Q: What does PET-OMat-S (machine-learned potential) give for orthorhombic scandium gallium nitride Sc2GaN3 (Immm) (+3.6% uniaxial strain along [100])?
A: The lowest zone-center optical phonon frequency (negative if imaginary) is 93.13 cm-1.

Q: What does PBE+D3(BJ) give for rhombohedral ordered In0.5Ga0.5Se0.5Te0.5 (R3m) (+2.4% biaxial strain in the (0001) plane, other dimensions held)?
A: The lowest zone-center optical phonon frequency (negative if imaginary) is 39.89 cm-1.

Q: What does PET-OMat-S (machine-learned potential) give for orthorhombic intermetallic FeCo2Pd (Pmmm)?
A: The lowest zone-center optical phonon frequency (negative if imaginary) is 119.4 cm-1.

Q: What does GFN1-xTB (tight binding) give for NiSi2 (Fm-3m) (+2% biaxial strain in the (111) plane)?
A: The lowest zone-center optical phonon frequency (negative if imaginary) is 155.6 cm-1.

Q: What does PBEsol give for cesium silver antimony chloride double perovskite (Fm-3m) (+3% biaxial strain in the (001) plane, other dimensions held)?
A: The lowest zone-center optical phonon frequency (negative if imaginary) is 22.56 cm-1, the mean electronic dielectric constant ε_∞ is 4.543, the directionally averaged long-wavelength refractive index is 2.132 and the birefringence Δn (n_e − n_o) is 0.063.

Q: What does PET-OMat-S (machine-learned potential) give for orthorhombic intermetallic LaAu (Cmcm)?
A: The lowest zone-center optical phonon frequency (negative if imaginary) is 57.59 cm-1.

Task: estimate the MACE-MPA-0 (machine-learned potential) result for FeSi-type osmium monosilicide (+1% biaxial strain in the (111) plane).
Answer: lowest zone-center optical phonon frequency (negative if imaginary) 97.54 cm-1

Q: What does PET-OMat-S (machine-learned potential) give for a sheet of FeSe (-1.6% biaxial strain in its plane)?
A: The lowest zone-center optical phonon frequency (negative if imaginary) is 136.4 cm-1.

Q: What does SevenNet-0 (machine-learned potential) give for CSn2SiO8 (P3m1)?
A: The lowest zone-center optical phonon frequency (negative if imaginary) is -164.4 cm-1.

Q: What does LDA give for InAl3 (P-6m2) (on the lattice of CdAl3)?
A: The lowest zone-center optical phonon frequency (negative if imaginary) is 46.08 cm-1.

Task: estimate the MACE-MPA-0 (machine-learned potential) result for monoclinic magnesium metasilicate (MgSiO3) (C2/m).
Answer: lowest zone-center optical phonon frequency (negative if imaginary) 142.6 cm-1

Task: estimate the rigid-ion Morse (force field) result for cubic strontium zirconium tin oxide Sr2ZrSnO6 (Fm-3m).
Answer: lowest zone-center optical phonon frequency (negative if imaginary) -119.0 cm-1